compound  space group  case  theory  remark  result
hexagonal Y<sub>2</sub>SnC  P6<sub>3</sub>/mmc  -  rev-vdW-DF2  -  D(E) averaged from about 0.2 eV below to about 0.2 eV above E<sub>F</sub> 0.381 states/eV per atom
IrPtAg2Al4  P4mm  -  LDA  -  D(E) averaged from about 0.2 eV below to about 0.2 eV above E<sub>F</sub> 0.305 states/eV per atom
monoclinic Si<sub>7</sub>C  Pm  at 7.5 GPa  GFN1-xTB (tight binding)  -  D(E) averaged from about 0.2 eV below to about 0.2 eV above E<sub>F</sub> 0.076 states/eV per atom
tetragonal VCu<sub>6</sub>In  P4/mmm  -  optB88-vdW  not the ground state  D(E) averaged from about 0.2 eV below to about 0.2 eV above E<sub>F</sub> 0.534 states/eV per atom; spin polarization near the Fermi level 3.46 %; maximum local spin moment 1.598 μB
rhombohedral MnFe<sub>3</sub>Si<sub>4</sub>  R3  -  r2SCAN  -  D(E) averaged from about 0.2 eV below to about 0.2 eV above E<sub>F</sub> 0.561 states/eV per atom; spin polarization near the Fermi level -76.66 %; maximum local spin moment 1.984 μB
rhombohedral WTaCo<sub>3</sub>Ir  R3m  -  LDA  -  D(E) averaged from about 0.2 eV below to about 0.2 eV above E<sub>F</sub> 1.263 states/eV per atom
trigonal Cu<sub>2</sub>Ga<sub>2</sub>Sn  P-3m1  at the lattice parameters of Rh<sub>2</sub>Ga<sub>2</sub>Sn  PBEsol  -  D(E) averaged from about 0.2 eV below to about 0.2 eV above E<sub>F</sub> 0.344 states/eV per atom
monoclinic Zn<sub>2</sub>LaAuTe<sub>4</sub>  P2/m  at 3 GPa  vdW-DF2  -  D(E) averaged from about 0.2 eV below to about 0.2 eV above E<sub>F</sub> 0.241 states/eV per atom
tetragonal Ca<sub>2</sub>MgHg<sub>4</sub>Ga<sub>3</sub>  P-4m2  at the lattice parameters of Ca<sub>2</sub>MgAu<sub>4</sub>Ga<sub>3</sub>  r2SCAN+SOC  -  D(E) averaged from about 0.2 eV below to about 0.2 eV above E<sub>F</sub> 0.360 states/eV per atom
monoclinic FePSe<sub>4</sub>  C2/m  -  PBEsol+SOC  -  D(E) averaged from about 0.2 eV below to about 0.2 eV above E<sub>F</sub> 0.441 states/eV per atom; maximum local spin moment 1.026 μB; largest magnitude of the atomic orbital moment μ<sub>L</sub> 0.044 μB
Pu4As3P  Pm-3m  +1.5% biaxial strain in the (001) plane  LDA (VWN)  -  D(E) averaged from about 0.2 eV below to about 0.2 eV above E<sub>F</sub> 3.929 states/eV per atom; spin polarization near the Fermi level 98.06 %; maximum local spin moment 4.729 μB
rhombohedral Ti<sub>3</sub>Mo<sub>2</sub>  R-3m  -  PBEsol  -  D(E) averaged from about 0.2 eV below to about 0.2 eV above E<sub>F</sub> 1.274 states/eV per atom
tetragonal Sc<sub>5</sub>Ag<sub>4</sub>Sn  P4/mmm  -  HSE06  doubtful: the average over energy may be far from the value at the Fermi level itself, and can even change the other way  D(E) averaged from about 0.2 eV below to about 0.2 eV above E<sub>F</sub> 0.558 states/eV per atom
Sn2S3Te  P3m1  -1.5% uniaxial strain along [1-100]  LDA  -  D(E) averaged from about 0.2 eV below to about 0.2 eV above E<sub>F</sub> 0.271 states/eV per atom
monoclinic TiAl<sub>5</sub>TaFe<sub>2</sub>  Cm  -  AM05  -  D(E) averaged from about 0.2 eV below to about 0.2 eV above E<sub>F</sub> 0.739 states/eV per atom; spin polarization near the Fermi level 8.51 %; maximum local spin moment 1.296 μB
tetragonal TaMoN  P4/nmm  -  r2SCAN  -  D(E) averaged from about 0.2 eV below to about 0.2 eV above E<sub>F</sub> 0.257 states/eV per atom; G<sub>Hill</sub> 178.9 GPa; Hill-averaged Young's modulus 452.8 GPa; elastic constant C<sub>11</sub> 592.9 GPa; elastic constant C<sub>12</sub> 218.8 GPa; elastic constant C<sub>13</sub> 188.7 GPa
Ta2SiGe3  C2  -  r2SCAN  -  D(E) averaged from about 0.2 eV below to about 0.2 eV above E<sub>F</sub> 0.269 states/eV per atom
Fe2C  I4/mcm  at 4 GPa  BLYP  -  D(E) averaged from about 0.2 eV below to about 0.2 eV above E<sub>F</sub> 0.803 states/eV per atom; spin polarization near the Fermi level -34.82 %; maximum local spin moment 1.728 μB
orthorhombic LaPdSi<sub>2</sub>  Cmcm  (001)-plane biaxial strain: +2.25%  PBEsol  -  D(E) averaged from about 0.2 eV below to about 0.2 eV above E<sub>F</sub> 0.431 states/eV per atom; E<sub>strain</sub> 10.49 meV/atom; avg. in-plane stress (+ = tension) 3.810 GPa
monoclinic GaB<sub>4</sub>AsSb<sub>4</sub>  Cm  (001)-plane biaxial strain: -1.2%  PBEsol  -  D(E) averaged from about 0.2 eV below to about 0.2 eV above E<sub>F</sub> 0.075 states/eV per atom; E<sub>strain</sub> 3.450 meV/atom; avg. in-plane stress (+ = tension) -2.310 GPa
orthorhombic Ta<sub>5</sub>Bi  Cmmm  at the lattice parameters of Zr<sub>5</sub>Bi  r2SCAN  -  D(E) averaged from about 0.2 eV below to about 0.2 eV above E<sub>F</sub> 1.069 states/eV per atom
tetragonal Fe<sub>3</sub>N<sub>2</sub>  I4/mmm  -  PBEsol  -  D(E) averaged from about 0.2 eV below to about 0.2 eV above E<sub>F</sub> 0.838 states/eV per atom; spin polarization near the Fermi level -31.40 %; maximum local spin moment 2.127 μB
U2Cu2In  P4/mbm  -  HSE06  not the ground state  D(E) averaged from about 0.2 eV below to about 0.2 eV above E<sub>F</sub> 0.390 states/eV per atom; spin polarization near the Fermi level 44.33 %; maximum local spin moment 2.543 μB
tetragonal TiFe<sub>2</sub>Al  P4/mmm  (100)-plane biaxial strain: -0.75%  PBEsol+SOC  -  D(E) averaged from about 0.2 eV below to about 0.2 eV above E<sub>F</sub> 1.131 states/eV per atom; maximum local spin moment 0.327 μB; largest magnitude of the atomic orbital moment μ<sub>L</sub> 0.025 μB